At the RPBE on rescaled r2SCAN geometries level, the Cl_Cu-H_i pair in copper (space group Fm-3m) (supercell size: 108 sites) (remark: not checked against measurements; only an order of magnitude, with no vibrational entropy) shows a log₁₀ K_pair at 100 °C (dilute-limit equilibrium ratio of pair concentration to the product of isolated-solute concentrations, all per host atom) of 2.1 and a log₁₀ K_pair at 400 °C (dilute-limit equilibrium ratio of pair concentration to the product of isolated-solute concentrations, all per host atom) of 1.6.
According to RPBE on rescaled r2SCAN geometries, the defect pair of interstitial oxygen and off-center fluorine substituting for aluminum in aluminum (space group Fm-3m) (supercell size: 108 sites) (remark: not checked against measurements; takes r2SCAN's k-mesh correction, which is too large for this functional; may include binding to the vacancy beside F; the interaction reaches far, so further shells and periodic images may matter; only an order of magnitude, with no vibrational entropy) has a log₁₀ K_pair at 100 °C (dilute-limit equilibrium ratio of pair concentration to the product of isolated-solute concentrations, all per host atom) of 4.4 and a log₁₀ K_pair at 400 °C (dilute-limit equilibrium ratio of pair concentration to the product of isolated-solute concentrations, all per host atom) of 2.8.